First-principles data

ordered Sc0.625Al0.375N (space group P2/m, no. 10); optB88-vdW (remark: doubtful: it includes the strain energy of another functional's geometry); energy relative to the Pm order with 33% unlike pairs: 5.352 meV/atom